Simulation summary

Q: What does r2SCAN meta-GGA give for N6 Y1 Zr4 (space group Cmcm)?
A: The absorption of a small sphere in water (400 to 700 nm) is 2.9 μm²/μm³ and the absorption of a small sphere in water (700 to 1350 nm) is 15 μm²/μm³.

Task: estimate the r2SCAN meta-GGA result for La1 Zn1 (space group Pnma).
Answer: absorption of a small sphere in water (400 to 700 nm) 21 μm²/μm³ and absorption of a small sphere in water (700 to 1350 nm) 4.0 μm²/μm³

Task: estimate the r2SCAN meta-GGA result for Ba3 Ca1 Mg8 (space group R3m).
Answer: absorption of a small sphere in water (400 to 700 nm) 30 μm²/μm³ and absorption of a small sphere in water (700 to 1350 nm) 4.3 μm²/μm³

Task: estimate the r2SCAN meta-GGA result for Au4 Ru1 Sc5 (space group P4/mmm).
Answer: absorption of a small sphere in water (400 to 700 nm) 23 μm²/μm³ and absorption of a small sphere in water (700 to 1350 nm) 8.6 μm²/μm³

Q: What does r2SCAN meta-GGA give for CaAu4Sn5 (space group Immm)?
A: The absorption of a small sphere in water (400 to 700 nm) is 18 μm²/μm³ and the absorption of a small sphere in water (700 to 1350 nm) is 4.5 μm²/μm³.

Q: What does r2SCAN meta-GGA give for Co1 Ga1 Ir2 (space group Fm$\bar{3}$m)?
A: The absorption of a small sphere in water (400 to 700 nm) is 9.9 μm²/μm³ and the absorption of a small sphere in water (700 to 1350 nm) is 4.5 μm²/μm³.

Task: estimate the r2SCAN meta-GGA result for Hf1 Ir1 Pt1 (space group Cmcm).
Answer: absorption of a small sphere in water (400 to 700 nm) 12 μm²/μm³ and absorption of a small sphere in water (700 to 1350 nm) 4.8 μm²/μm³

Task: estimate the r2SCAN meta-GGA result for Mn1 Zr8 (space group I4/mmm).
Answer: absorption of a small sphere in water (400 to 700 nm) 15 μm²/μm³ and absorption of a small sphere in water (700 to 1350 nm) 4.5 μm²/μm³